Calculated properties

Task: estimate the DFT-r2SCAN result for NdZnB5O10 (space group P21/c).
Answer: ΔHf -2.72 eV/atom

Q: What does r2SCAN+rVV10 give for calcium lanthanum selenide (Ca3LaSe4) (space group Cmmm, no. 65)?
A: The ΔHf is -2.28 eV/atom.

Task: estimate the DFT-r2SCAN result for zirconium nickel arsenide (Zr6NiAs2) (space group P-62m, no. 189).
Answer: ΔHf -0.82 eV/atom

Q: What does DFT-r2SCAN give for barium nickel germanide (BaNi2Ge2) (space group I4/mmm, no. 139)?
A: The ΔHf is -0.49 eV/atom.

Q: What does r2SCAN+rVV10 give for barium lead tin telluride (BaPb2Sn3Te6) (space group C2/m, no. 12)?
A: The ΔHf is -0.62 eV/atom.

Task: estimate the r2SCAN+rVV10 result for rubidium sodium scandium iodide (Rb2NaScI6) (space group Fm-3m, no. 225).
Answer: ΔHf -1.53 eV/atom

Q: What does DFT-r2SCAN give for intermetallic Sc2Zn2Ga (space group C2/m, no. 12)?
A: The ΔHf is -0.46 eV/atom.

Task: estimate the DFT-r2SCAN result for intermetallic LaZnSn (space group P6_3/mmc, no. 194).
Answer: ΔHf -0.77 eV/atom

Task: estimate the DFT-r2SCAN result for KAsTeO6 (space group P312, no. 149).
Answer: ΔHf -1.41 eV/atom

Q: What does r2SCAN+rVV10 give for C6H7N5O4S (space group P-1, no. 2)?
A: The ΔHf is -0.34 eV/atom.

Task: estimate the DFT-r2SCAN result for TiRbSbO4 (space group P2_1/m, no. 11).
Answer: ΔHf -2.34 eV/atom

Q: What does DFT-r2SCAN give for intermetallic Mg4NiAg (space group P4/mmm, no. 123)?
A: The ΔHf is -0.10 eV/atom.

Task: estimate the r2SCAN+rVV10 result for LiTl2LaCl6 (space group P21/c).
Answer: ΔHf -2.02 eV/atom

Q: What does DFT-r2SCAN give for intermetallic Y2PtGa3 (space group Fmmm, no. 69)?
A: The ΔHf is -0.96 eV/atom.

Task: estimate the DFT-r2SCAN result for gallium titanium sulfide (GaTi5S8) (space group C2/m, no. 12).
Answer: ΔHf -1.45 eV/atom

Task: estimate the r2SCAN+rVV10 result for thallium silver manganese selenide (TlAg3MnSe4) (space group P-43m, no. 215).
Answer: ΔHf -0.24 eV/atom

Task: estimate the DFT-r2SCAN result for intermetallic U2Ir2Sn (space group P4/mbm, no. 127).
Answer: ΔHf -0.65 eV/atom

Task: estimate the DFT-r2SCAN result for sodium mercury thorium sulfide (Na2HgThS4) (space group P2/m, no. 10).
Answer: ΔHf -1.43 eV/atom

Q: What does DFT-r2SCAN give for lithium copper ruthenium fluoride (LiCuRuF6) (space group Pc, no. 7)?
A: The ΔHf is -2.16 eV/atom.

Q: What does DFT-r2SCAN give for Li3Ge3P7 (space group P2_1/m, no. 11)?
A: The ΔHf is -0.33 eV/atom.

Q: What does r2SCAN+U give for BeNiGe2O6 (space group C2/c)?
A: The ΔHf is -1.97 eV/atom.

Q: What does DFT-r2SCAN give for intermetallic Ba4Sr3Au (space group P4/mmm, no. 123)?
A: The ΔHf is -0.20 eV/atom.

Q: What does DFT-r2SCAN give for intermetallic ScNiAl3 (space group P2_1/m, no. 11)?
A: The ΔHf is -0.56 eV/atom.

Task: estimate the DFT-r2SCAN result for potassium rhodium fluoride (K2RhF8) (space group C2/m, no. 12).
Answer: ΔHf -2.03 eV/atom

Task: estimate the DFT-r2SCAN result for Ca3LaAg2 (space group Pmc21).
Answer: ΔHf -0.18 eV/atom

Task: estimate the DFT-r2SCAN result for ScNi2Al3 (space group P6/mmm).
Answer: ΔHf -0.65 eV/atom

Task: estimate the DFT-r2SCAN result for samarium europium copper sulfide (SmEuCuS3) (space group Pnma, no. 62).
Answer: ΔHf -1.92 eV/atom

Task: estimate the r2SCAN+rVV10 result for TiTe2 (space group P63mc).
Answer: ΔHf -0.82 eV/atom
In experiments on TiTe2 (P-3m1), the formation enthalpy is -50.9 kcal/mol.

Q: What does r2SCAN+rVV10 give for Ta3SeI7 (space group P6_3mc, no. 186)?
A: The ΔHf is -0.62 eV/atom.

Q: What does DFT-r2SCAN give for intermetallic Ag15ZnIn4 (space group P4/mmm, no. 123)?
A: The ΔHf is -0.04 eV/atom.

Q: What does DFT-r2SCAN give for sodium magnesium beryllium fluoride (NaMgBeF5) (space group C2/c, no. 15)?
A: The ΔHf is -3.53 eV/atom.

Q: What does r2SCAN+rVV10 give for Ru3(CO)6Cl6·8H2O (space group P-1, no. 2)?
A: The ΔHf is -0.96 eV/atom.